First-principles data

Calculations on hexagonal Ta2GaN in P6_3/mmc with r²SCAN yield a magnetic moment of 0.00 μB per atom.